Calculated properties

At the binary-encounter-Bethe (BEB) theory on G0W0 levels//ωB97X-D3(BJ) level, gaseous COS (name: carbonyl sulfide) (remark: not checked against measurements) shows a σ_ion (total, electron impact, 12 eV) of 0.147 Å², a σ_ion (total, electron impact, 15 eV) of 0.772 Å², a σ_ion (total, electron impact, 20 eV) of 2.01 Å², a σ_ion (total, electron impact, 30 eV) of 4.02 Å², a σ_ion (total, electron impact, 50 eV) of 5.75 Å² and a σ_ion (total, electron impact, 70 eV) of 6.18 Å².

At the binary-encounter-Bethe (BEB) theory on G0W0 levels//ωB97X-D3(BJ) level, gaseous SF4Cl (name: chlorotetrafluorosulfur) (remark: not checked against measurements) shows a σ_ion (total, electron impact, 12 eV) of 0.0358 Å², a σ_ion (total, electron impact, 15 eV) of 0.549 Å², a σ_ion (total, electron impact, 20 eV) of 2.08 Å², a σ_ion (total, electron impact, 30 eV) of 5.31 Å², a σ_ion (total, electron impact, 50 eV) of 8.73 Å² and a σ_ion (total, electron impact, 70 eV) of 10.0 Å².

At the binary-encounter-Bethe (BEB) theory on G0W0 levels//ωB97X-D3(BJ) level, gaseous CNMe (name: methyl isocyanide) (remark: not checked against measurements) shows a σ_ion (total, electron impact, 12 eV) of 0.0255 Å², a σ_ion (total, electron impact, 15 eV) of 0.564 Å², a σ_ion (total, electron impact, 20 eV) of 1.80 Å², a σ_ion (total, electron impact, 30 eV) of 3.87 Å², a σ_ion (total, electron impact, 50 eV) of 5.73 Å² and a σ_ion (total, electron impact, 70 eV) of 6.21 Å².

At the binary-encounter-Bethe (BEB) theory on G0W0 levels//ωB97X-D3(BJ) level, gaseous GaF3(PMe3) (name: trifluoro(trimethylphosphine)gallium) (remark: not checked against measurements) shows a σ_ion (total, electron impact, 12 eV) of 0.0751 Å², a σ_ion (total, electron impact, 15 eV) of 0.886 Å², a σ_ion (total, electron impact, 20 eV) of 4.43 Å², a σ_ion (total, electron impact, 30 eV) of 10.4 Å², a σ_ion (total, electron impact, 50 eV) of 16.1 Å² and a σ_ion (total, electron impact, 70 eV) of 17.8 Å².

According to binary-encounter-Bethe (BEB) theory on Hartree-Fock orbitals with an ωB97M-V threshold, gaseous BrO2 (name: bromine dioxide) (remark: not checked against measurements; its ionization threshold is unsure) has a σ_ion (total, electron impact, 12 eV) of 0.0771 Å² and a σ_ion (total, electron impact, 15 eV) of 0.427 Å².

According to binary-encounter-Bethe (BEB) theory on Hartree-Fock orbitals with an ωB97M-V threshold, gaseous MoO2Cl(OMe) (name: chloro(methoxo)dioxomolybdenum) (remark: not checked against measurements) has a σ_ion (total, electron impact, 12 eV) of 0.0434 Å² and a σ_ion (total, electron impact, 15 eV) of 0.652 Å².

According to binary-encounter-Bethe (BEB) theory on G0W0 levels//ωB97X-D3(BJ), gaseous TiH3Cl (name: chlorotrihydridotitanium) (remark: not checked against measurements) has a σ_ion (total, electron impact, 12 eV) of 0.0629 Å², a σ_ion (total, electron impact, 15 eV) of 1.36 Å², a σ_ion (total, electron impact, 20 eV) of 3.57 Å², a σ_ion (total, electron impact, 30 eV) of 6.25 Å², a σ_ion (total, electron impact, 50 eV) of 8.14 Å² and a σ_ion (total, electron impact, 70 eV) of 8.48 Å².

At the binary-encounter-Bethe (BEB) theory on G0W0 levels//ωB97X-D3(BJ) level, gaseous MoMeCl5 (name: pentachloro(methyl)molybdenum) (remark: not checked against measurements) shows a σ_ion (total, electron impact, 12 eV) of 0.719 Å², a σ_ion (total, electron impact, 15 eV) of 3.99 Å², a σ_ion (total, electron impact, 20 eV) of 10.4 Å², a σ_ion (total, electron impact, 30 eV) of 18.6 Å², a σ_ion (total, electron impact, 50 eV) of 24.8 Å² and a σ_ion (total, electron impact, 70 eV) of 25.8 Å².